Simulation summary

layered hexagonal (held flat) Zn0.67Mg0.33O with Ce on 4.17% of the cation sites and compensating vacancies on 4.17% of the cation sites, stress-free, one quasi-random Zn28Mg16Ce2O48 cell | HSE06 on r2SCAN+rVV10 geometries (remark: this method missed its lab check) | computed band gap (counting any defect levels): 3.1 eV
4H-SiC(000-1) surface terminated by one H on every topmost C atom, etch step (*Si)3CH + Cl(g) → (*Si)3C• + HCl(g) (Cl• taking H), 0.98 nm² supercell | r2SCAN+rVV10 (remark: this method missed its lab check on barriers; no saddle was found; on the hexagonally stacked one of this polytype's two terraces; semilocal DFT tends to lower or remove radicals' barriers; the gas has taken charge in one state, which semilocal DFT tends to put too low) | activation barrier (from the adsorbed state): 0.95 eV
additional C atom in a-Ru37Ta37N26, in one cell, at the most stable site, with nearby atoms Ru 2.05, Ru 2.12, Ta 2.13, Ru 2.16, Ta 2.29, Ta 2.29 Å away | r2SCAN meta-GGA (remark: a learned potential made the glass) | Bader charge of C: -1.38 e | rough partial volume of C: 6.8 Å³ | largest displacement of a host atom (one of Ta): 0.41 Å
O vacancy with added H near the interface of SiO2 on the polar faces of 4H-SiC (model 3), 0.8 Å into a-SiO2 from interface 1, SiO2/4H-SiC(0001) (Si face) | HISS (remark: one site in one model; not checked against measurements) | binding energy (positive if bound) relative to a free H atom (charge +1 before and after): 4.41 eV | binding energy (positive if bound) relative to a free H atom (Fermi level at the VBM of 4H-SiC): 3.49 eV | binding energy (positive if bound) relative to a free H atom (Fermi level at mid-gap of 4H-SiC): 1.72 eV
zinc-blende cadmium(II) telluride, substitutional beryllium impurity at the cadmium site | r2SCAN+rVV10 | Bader charge of the Be atom (defect charge 0): 1.55 e
hydroxylated α-Al2O3(0001) surface with 15.3 bridging OH groups per nm², band of the O-H stretch of weakly hydrogen-bonded OH bonded to two Al (the lower in wavenumber of 2 such; one mode per cell) at the reacting site before the step O-SiMe3* + ZnEt2 → O-ZnEt* + SiMe3Et (earlier: SiMe3(NMe2) binds at O-H and loses NMe2 as HNMe2), 1.4 nm² surface cell | DFT (PBEsol) (remark: such values missed their lab check in r2SCAN+rVV10) | harmonic wavenumber: 3716 cm-1
O3(a) → O2(a) + O(a) on Rh(211) precovered with 1.7 hexafluoroacetylacetonato ligands/nm², 1.78 nm² cell, hfac: hexafluoroacetylacetonate | harmonic transition-state theory on optB88-vdW//rev-vdW-DF2 (remark: the same calculation in rev-vdW-DF2 missed its lab check on clean surfaces' barriers; the layer has a lower arrangement that the search missed; the search may have missed a lower arrangement of the layer) | log10 of the backward rate constant in s⁻¹ (300 °C, per site at unit coverages): -9.4 | log10 of the reaction probability per collision from the gas (300 °C, if the layer doesn't block it): 0.0
perovskite phase of KTaO3, (110) film at -2% biaxial strain, space group Cmmm, pseudocubic axes a ≤ b | PBEsol on r2SCAN+rVV10 geometries (remark: not checked against measurements) | mean Born effective charge of O along a: -3.28 e | mean Born effective charge of O along b: -3.28 e | mean Born effective charge of O along c: -3.33 e
intermediate of the gas-phase ligand exchange between ZrF4 and Al(N(CH3)2)3 giving Zr(N(CH3)2)F3 and Al(N(CH3)2)2F, S = 0, new bonds formed and old bonds not yet broken | PBE0-D3(BJ)//ωB97X-D3(BJ) (remark: not checked against measurements) | enthalpy at 298 K relative to the separated reactants: -197.6 kJ/mol
a-Ga2O3, Ga atom (bonded to 4 O; to 5 O without the defect; 2.67 Å from the defect) at interstitial H (charge +1; as a hydroxyl; nearest metals Ga at 2.3 Å, Ga at 2.4 Å, Ga at 2.7 Å, Ga at 2.7 Å and Ga at 3.0 Å) | r2SCAN meta-GGA (remark: not checked against measurements; a learned potential made the glass; without the cell's charged background, about 0.2 eV higher per unit of positive charge; with the core hole its sign may differ) | initial-state Ga 1s binding-energy shift (relative to its element's mean in the defect-free film): 0.17 eV | initial-state Ga 1s binding-energy shift (relative to the same atom without the defect): 0.20 eV
gaseous SiH3(NC4H8), name: (pyrrolidino)silane | binary-encounter-Bethe (BEB) theory on G0W0 levels//ωB97X-D3(BJ) (remark: this method missed its lab check) | peak total electron-impact ionization cross section: 17.7 Å²
Ga-O bond cleavage by HCl in aqueous solution in Ga(OH)2(H2O)-OIn(OH)2(H2O) (a cluster model for In, Ga, Zn or Sn oxides such as IGZO or ITO), via initial addition of the incoming ligand to the metal, 1 M etchant as a preformed complex, 3 added explicit waters | ωB97M-V/SMD//B3LYP-D4 (remark: this method missed its lab check; the metal has fewer neighbors than in many solids, so may react far more easily than its film; the metal may hold too few waters; ωB97M-V's barriers on metals are below measured ones; forms with a further bridge, which can be much lower, were left out) | Gibbs energy barrier at 25 °C (largest rise from the reactants or any minimum reached first): 30.1 kJ/mol | log10 of the Eyring rate per bond in s⁻¹ (25 °C, 1 mol/L of preassociated etchant): 7.5
InGaZnO4 (amorphous, 6.9 surface OH per nm²), N atom (in C4H12N2Sn; bonded to 2 C and Sn; one of 2 alike) of the adsorbed product of the step O-H* + O-Sn(NMe2)3* → (O)2Sn(NMe2)2* + HNMe2 (earlier: Sn(NMe2)4 binds at O-H and loses NMe2 as HNMe2), coverage = 0.86/nm2 | r2SCAN on r2SCAN+rVV10 geometries (remark: one small patch, and a learned potential made the glass; the surface is metastable, as it has a lower form; the product may have lower forms) | Bader charge of N (ground state): -1.28 e | Bader charge of N (with the core hole, counting its charge): -1.18 e | adsorbate's gain of Bader electrons with the core hole (which overstates the charge transfer): 0.20 | range of the initial-state N 1s shifts over the like atoms (highest less lowest): 0.27 eV
amorphous SiO2 on an amorphous InGaZnO4 substrate (structural model 2), interstitial H (charge +1; 2.8 Å into the amorphous SiO2 from the interface; nearest its centre are H at 0.0 Å, O at 1.0 Å and Si at 2.3 Å) in a stack | PBEsol on HSE06 geometries (remark: atoms' shifts narrowly missed their lab check; one small model of the interface) | initial-state O 1s binding-energy shift caused by the defect (one atom 3.6 Å from the defect's centre): 0.46 eV | initial-state O 1s binding-energy shift caused by the defect (one atom 3.7 Å from the defect's centre): 0.43 eV | initial-state Si 2p binding-energy shift caused by the defect (one atom 3.8 Å from the defect's centre): 0.56 eV | initial-state O 1s binding-energy shift caused by the defect (one atom 3.8 Å from the defect's centre): 0.57 eV
H2SO4-assisted Si(NHSiH3)2F-NHSiH3 + H2O reaction (aqueous Si–N cleavage, silicon nitride cluster model), with 3 extra water molecules treated explicitly, 1 mol L⁻¹ preassembled etchant, via an associative pathway | ωB97M-V/SMD//B3LYP-D4 (remark: this method missed its lab check; no saddle was found, so a constrained structure stands in for it) | electronic energy of the first transition state relative to the separated reactants (Si-O forms): -31.0 kJ/mol
cyclo[CH2CH2CH2CH2CH2CH2] on the Si/Ti-terminated C54 TiSi2(131) surface (a < b < c setting) | RPBE//rev-vdW-DF2 (remark: the same calculation in rev-vdW-DF2 missed its lab check) | adsorption energy (negative if bound): 0.05 eV | formation energy (against CH4(g) and H2(g)): 4.76 eV
TaAl3 [I4/mmm], D022 structure, in compression along [110], other stresses relaxed | RPBE | true compressive stress (at 12% compressive strain): 58.7 GPa
amorphous In-Ga-Zn oxide (In:Ga:Zn = 10:1:1), In atom (bonded to 6 O at 2.07 to 2.46 Å) (the lower in coupling of 2 such), defect-free, quenched sample 7 | r2SCAN with semicore states (remark: such values missed their lab check, which had only other elements; a learned potential made the glass) | quadrupole coupling C_Q of ¹¹⁵In: -301 MHz
zinc-blende GaP [F-43m], As on Ga's site, net spin 1 μB at charge +1 and 0 μB at charge 0 | HSE06 hybrid DFT (remark: such values missed their lab check) | relaxation energy (charge +1, from the geometry of charge 0): 0.18 eV | Huang Rhys factor (charge +1, from the geometry of charge 0): 6.3 | effective phonon energy (charge +1, along the +1/0 configuration coordinate): 27 meV | relaxation energy (charge 0, from the geometry of charge +1): 0.18 eV | Huang Rhys factor (charge 0, from the geometry of charge +1): 6.4 | effective phonon energy (charge 0, along the +1/0 configuration coordinate): 27 meV
cubic diamond (carbon), cobalt on a lattice site, charge -1, spin 1, about C3v symmetry, nucleus: C with 4 C at 1.51 to 1.55 Å, 2.6 Å from the atom with the most spin, mean of 3 alike | r2SCAN on HSE06 geometries (remark: in a test radical the isotropic part was over 25% off the all-electron value) | isotropic ¹³C hyperfine coupling a: 5.81 MHz | axial ¹³C hyperfine coupling b (A∥ = a + 2b): 0.94 MHz
isolated Ta adatom on Ru(10-10) | transition-state theory on RPBE with PBEsol's prefactor (remark: the same calculation in r2SCAN+rVV10 missed its lab check on barriers; the slab's magnetism may be an artefact) | rate per path of hopping in the easiest direction (25 °C): 4.4e+07 s⁻¹ | rate per path of hopping in the easiest direction (100 °C): 4.3e+08 s⁻¹ | rate per path of hopping in the easiest direction (250 °C): 6e+09 s⁻¹ | rate per path of hopping in the easiest direction (400 °C): 2.5e+10 s⁻¹
cubic nickel disilicide (NiSi2) [Fm-3m], interstitial vanadium diffusion | PBEsol on r2SCAN geometries (remark: not checked against measurements; a lower path may be missing) | migration barrier (in all three dimensions): 5.51 eV | solution energy at the highest saddle (against bulk V): 4.82 eV
hexagonal titanium carbosilicide (Ti3SiC2) [P63/mmc] | r2SCAN meta-GGA | formation energy: -1.0 eV/atom
slab of Al0.25Ga0.75N with Si3N4-covered polar faces, Al atom (bonded to 3 N at 1.87 to 1.88 Å and 1 Se at 2.38 Å; bonded to the added Se; 1.0 Å into the Al0.25Ga0.75N from the interface at the metal face (0001) of Al0.25Ga0.75N) at an N dangling bond (backed by two Si and one Al) with Se in place of the N (charge 0; 1.4 Å into the amorphous Si3N4 from the interface at the metal face (0001) of Al0.25Ga0.75N) in a stack | HSE06 ΔSCF (remark: atoms' shifts narrowly missed their lab check; one small model of the interface; the frozen core made Al's shifts 12% off in test molecules) | core-level Al 2p binding-energy shift (relative to the mean line inside the Al0.25Ga0.75N without the defect): 0.00 eV
bare Pd(111), surface Pd atom (bonded to 9 Pd, and to C of the adsorbate; level with the adsorbate-free surface's top heavy atom; Pd-Pd 2.76 to 2.79 Å, Pd-adsorbate C 2.22 Å) beside intact adsorbed Ru(EtCp)2, coverage 0.95 per nm² | r2SCAN ΔSCF on r2SCAN+rVV10 geometries (remark: its lab check passed, but had no case like this; partly dissociated, with a bond stretched by over 18%) | core-level Pd 3d5/2 binding energy (from the Fermi level, calibrated to one measured line): 335.32 eV | core-level Pd 3d5/2 binding-energy shift (relative to the substrate's own line): 0.23 eV | initial-state part of the Pd 3d5/2 shift (relative to the substrate's own line): -0.12 eV | final-state (screening) part of the Pd 3d5/2 shift (relative to the substrate's own line): 0.35 eV
Al-site Ge at the [1-10] symmetric tilt Σ3 (111) grain boundary in CsCl-type RuAl, A = 0.62 nm² per solute | RPBE (remark: not checked against measurements; the fracture surfaces are metastable) | Rice-Wang change in the work of separation per solute atom (negative if embrittling) (solute left where the cleavage finds it): -0.61 eV
transition state in the aqueous cleavage of the Ga-O bond of Ga(OH)2(H2O)-OZn(OH)(H2O)2 (a cluster model of an oxide of In, Ga, Zn or Sn, such as IGZO or ITO) by OH⁻, 3 further explicit waters, etchant at 1 mol/L, hydrolysis; at this point: Ga-O breaks | B3LYP-D4/C-PCM | magnitude of the imaginary frequency: 84 cm-1
adsorbed HfI4 on Hf/N-terminated HfN(100) | rev-vdW-DF2 (remark: this method missed its lab check on binding energies) | harmonic free energy of adsorption at 10 Pa (200 °C): -3.32 eV | harmonic free energy of adsorption at 10 Pa (300 °C): -3.03 eV | harmonic free energy of adsorption at 10 Pa (400 °C): -2.73 eV
the aqueous cleavage of the Si-O bond of Si(OH)3-OSi(OH)2F (a cluster model of SiO2) by HF with H3O⁺, 3 further explicit waters, etchant at 1 mol/L, its parts already together, associative path | ωB97M-V/SMD//B3LYP-D4 (remark: this method missed its lab check) | electronic energy of the reactant complex relative to the separated reactants: -63.8 kJ/mol | electronic energy of the first transition state relative to the separated reactants (Si-F forms and 2 H transfers): -28.2 kJ/mol | electronic energy of the first intermediate relative to the separated reactants (adduct): -68.4 kJ/mol | electronic energy of the second transition state relative to the separated reactants (H transfer): -27.8 kJ/mol | electronic energy of the second intermediate relative to the separated reactants (adduct): -31.9 kJ/mol | electronic energy of the third transition state relative to the separated reactants (Si-O breaks and H transfer): -30.7 kJ/mol
elementary step cyclo[C(CH3)(SiI3)CHCHCHCH]* → cyclo[C(CH3)(SiI2)CHCHCHCH]* + I* on ZrSi2(021) with Si termination (lattice setting c < a < b) | harmonic transition-state theory on RPBE//rev-vdW-DF2 (remark: the reactant is unbound in this method, so this means little) | log10 of the forward rate constant in s⁻¹ (200 °C): 8.8 | log10 of the forward rate constant in s⁻¹ (300 °C): 9.5 | log10 of the forward rate constant in s⁻¹ (400 °C): 10.0
In(CH3)3/RuO2(110) (clean surface), coverage 0.85 per nm², reacted: split into InC2H6 (on O) and CH3 (on O), 1 In-C bond opened | vdW-DF2 (remark: the same calculation in r2SCAN+rVV10 missed its lab check; other products may be lower) | reactive adsorption energy from the gas (negative if exothermic): -2.82 eV
amorphous In-Zn oxide (In:Zn = 2:1), O atom (neighbours Zn at 1.89 Å (which has 4 O), In at 2.12 Å (5 O), Zn at 2.13 Å (5 O), In at 2.32 Å (6 O)), defect-free, quenched sample 7, 1 eV broadening, energy scale calibrated to ZnO's measured peak | r2SCAN with half a core hole (remark: such values missed their lab check; a learned potential made the glass) | onset of the O K-edge absorption (where the cross-section reaches 0.25 Mb): 531.50 eV | centroid of the O K-edge absorption (over 528 to 548 eV): 538.30 eV | peak energy of the O K-edge absorption (1st of 3 peaks): 533.8 eV | peak energy of the O K-edge absorption (2nd of 3 peaks): 536.6 eV | peak energy of the O K-edge absorption (3rd of 3 peaks): 545.8 eV